With PBEsol ΔSCF on r2SCAN+rVV10 geometries, we obtain for a surface Zr atom (bonded to 6 O; 1.7 Å below the surface's top heavy atom; one of 3 alike) of monoclinic ZrO2(-111) hydroxylated to 4.5 bridged OH groups/nm² (remark: its lab check passed, but had no case like this; less sure for a transition metal in a compound) a core-level Zr 3d5/2 binding-energy shift (relative to the substrate's own line) of -0.19 eV.